Calculated properties

formula & method & remark & result \\
\hline
surface reaction MoCl₄* + SiI₃* ⟶ MoCl₃* + SiClI₃* on the Si-terminated tetragonal MoSi₂(112) slab & rev-vdW-DF2 & the surface itself rearranges; further bonds break past the saddle & breaking Mo-Cl bond distance at the TS 2.40 Å; transition-state Cl–Si distance for the bond being formed 2.96 Å; absolute value of the transition-state imaginary frequency, frozen slab 53 cm^-1; Q_ads^TS (Bader, net) -1.37 e; ΔZPE‡ (forward) -0.02 eV \\
the reaction MoOCl4* → MoOCl3* + Cl* on Mo(321) & rev-vdW-DF2 & it probably has a faster way to split; further bonds break past the saddle & breaking Mo-Cl bond distance at the TS 2.98 Å; absolute value of the transition-state imaginary frequency, frozen slab 76 cm^-1; Q_ads^TS (Bader, net) -2.22 e; ΔZPE‡ (forward) -0.01 eV \\
the reaction MoO2NCl* → MoO2N* + Cl* on Mo/N-terminated β-Mo2N(001) & rev-vdW-DF2 & - & breaking Mo-Cl bond distance at the TS 3.29 Å; absolute value of the transition-state imaginary frequency, frozen slab 73 cm^-1; Q_ads^TS (Bader, net) -2.03 e; ΔZPE‡ (forward) -0.01 eV \\
elementary step MoCl₅* + SiH₃* → MoCl₄* + SiH₃Cl* on Si-terminated Mo₃Si(110) & rev-vdW-DF2 & close to its periodic image, so may depend on the cell's size & breaking Mo-Cl bond distance at the TS 3.16 Å; transition-state Cl–Si distance for the bond being formed 2.60 Å; absolute value of the transition-state imaginary frequency, frozen slab 143 cm^-1; Q_ads^TS (Bader, net) -1.55 e; ΔZPE‡ (forward) 0.03 eV \\